Calculated properties

| Formula | Symmetry | Case | Method | Calculated bandgap [eV] | experiment |
|---|---|---|---|---|---|
| Zn3InBiSe6 | R3 | on the lattice of Zn3TlInSe6 | B3PW91 | 2.29 | - |
| PdPt4Ni3 | I4/mmm | +1.5% biaxial strain in the (110) plane | hybrid DFT (HSE06) | 0.00 | - |
| D03 Mn$_{3}$Si | - | +1% biaxial strain in the (001) plane | DFT (r2SCAN) | 0.00 | unstrained Mn3Si (Fm-3m): band gap = 0 eV (metallic, no gap) |
| In5Te6 | C2/m | -4.5% biaxial strain in the (010) plane | hybrid DFT (HSE06) | 0.00 | - |
| KAl6 | Pm-3m | - | N12 | 0.00 | - |
| monoclinic manganese fluoride MnF$_{3}$ | C2/c, No. 15 | spins up-down-up-down | WC | 0.00 | - |
| trigonal ordered AlP$_{0.375}$Sb$_{0.625}$ | P3m1, No. 156 | on the lattice of Ga8P3Sb5 | hybrid DFT (HSE06) | 0.69 | - |
| anosovite-type Ta$_{3}$N$_{5}$ | - | +4.5% shear strain between [001] and [010] | SCAN+rVV10 | 1.52 | - |
| Cu7Cd | Fm-3m | at 20 GPa | DFT (r2SCAN) | 0.00 | - |
| trigonal titanium tin zirconium sulfide TiSnZrS$_{6}$ | P-31c, No. 163 | on the lattice of TiSnPtS6 | r2SCAN+rVV10 | 0.66 | - |
| Li2TeCl6 | P-31m | +4.5% uniaxial strain along [1-100], other dimensions held | HSE06+D3 | 3.52 | - |
| Cs3Cl2Br | P-3m1 | - | HSE06@PBE | 5.82 | - |
| tetragonal gold gallium sulfide AuGaS$_{2}$ | P4$_{2}$/m, No. 84 | - | DFT (PBEsol) | 2.67 | - |
| zinc-blende CdS | - | +2% uniaxial strain along [110] | optB88-vdW | 0.82 | unstrained CdS (zincblende, F-43m): band gap = 2.4 eV (300 K, direct) |
| HgGaSbS | R3m | - | hybrid DFT (HSE06) | 0.27 | - |
| trigonal magnesium platinum fluoride MgPtF$_{6}$ | P-31c, No. 163 | - | hybrid DFT (HSE06) | 4.62 | - |